Simulation summary

Q: What does rev-vdW-DF2//r2SCAN+rVV10 give for the reaction C2H5S* → C2H4 + SH* at a full inhibitor layer of diethyl disulfide (bound by Et2S2 → 2 C2H5S*; 2.7 per nm²) on clean (111) facet of Cu (1.48 nm² cell) (remark: r2SCAN+rVV10 missed its lab check on layers' densities and losses)?
A: The reaction energy with products at infinite separation is 1.18 eV.

Q: What does r2SCAN+rVV10 give for dimethylbis(methylcyclopentadienyl)hafnium adsorbed on a full inhibitor layer of aniline (bound by aniline → C6H6N* + ½ H2; 2.7 per nm²) on bare W(110) (1.48 nm² cell) (remark: not checked against measurements)?
A: The E_ads of the molecule (negative = bound) is -0.88 eV.

Q: What does transition-state theory on ωB97M-V//r2SCAN+rVV10 give for the reaction Co(CO)2* + H2 → Co(CO)(H2)* + CO on amorphous SiO₂ (4.1 OH per nm²) after chemisorption of cyclopentadienylcobalt dicarbonyl as O-Co(CO)₂* at O-H* sites with release of CpH (1.45 nm² cell, gas at 10 Pa) (remark: not checked against measurements; a lower path may exist; no saddle was found; one patch of a glass that a learned potential made; the precursor's own reaction is doubtful; the slab has a lower form)?
A: The lg of the reactive collision probability at the surface at 250 °C is -8.3.

Task: estimate the transition-state theory on r2SCAN+rVV10 result for the reaction O-H* + Hf(NMe2)4 → O-Hf(NMe2)3* + HNMe2 (Hf(NMe2)4 = tetrakis(dimethylamido)hafnium) at a full inhibitor layer of butyltrihydroxysilane (bound by Si(nBu)(OH)3 + OH* → SiC4H11O3* + H2O; 4.2 per nm²) on a-HfO₂ (6.7 OH/nm²) (1.19 nm² cell, gas at 10 Pa) (remark: not checked against measurements; from a constrained structure, not a true saddle; one patch of a glass that a learned potential made; other bonds change too; the reference layer relaxed to a lower form; with estimated vibrations).
Answer: log10 of the frequency factor for reaction of the adsorbed molecule in s⁻¹ at 250 °C 9.9 and log10 of the forward rate constant from the adsorbed state (s⁻¹) at 250 °C -43.2

Q: What does transition-state theory on rev-vdW-DF2//r2SCAN+rVV10 give for the reaction [C4H9S]* + SiH3(NSi2H6) → NSi2H6* + [C4H9S]SiH3 at a full inhibitor layer of butanethiol (bound by BuSH → C4H9S* + ½ H2; 5.6 per nm²), less one molecule per cell, on pristine (100) surface of TiN (1.78 nm² cell, gas at 10 Pa) (remark: not checked against measurements; a higher saddle may lie on the way; an unconfirmed saddle; its electronic state is in doubt; other bonds change too; the reference layer relaxed to a lower form; with estimated vibrations)?
A: The log10 of the net turnover frequency in s⁻¹ at 150 °C, neglecting competing reactions is -24.2, the log10 of the net turnover frequency in s⁻¹ at 250 °C, neglecting competing reactions is -20.2 and the log10 of the net turnover frequency in s⁻¹ at 350 °C, neglecting competing reactions is -17.5.

Task: estimate the transition-state theory on optB88-vdW//r2SCAN+rVV10 result for tricarbonyl(trimethylenemethane)ruthenium adsorbed on a full inhibitor layer of butylsilane (bound by SiH3(nBu) → SiC4H10* + H2; 6.3 per nm²), less one molecule per cell, on clean (0001) facet of Ru (1.57 nm² cell, gas at 10 Pa) (remark: not checked against measurements; the reference layer relaxed to a lower form; with estimated vibrations).
Answer: log10(equilibrium coverage) of the molecularly adsorbed species at 250 °C, as a fraction of sites and with reactions neglected -8.9